First-principles data

formula  space group  theory  remark  highest phonon wavenumber at q = 0 (without LO–TO splitting) [cm-1]
In₈Sr  I4/mmm, No. 139  PET-OMAD-S (machine-learned potential)  doubtful: it relaxed to a cell whose proportions differ from the given one's by over 8%; without LO-TO splitting  112
Ti3Mo5  C2/m  SevenNet-l3i5 (machine-learned potential)  without LO-TO splitting  230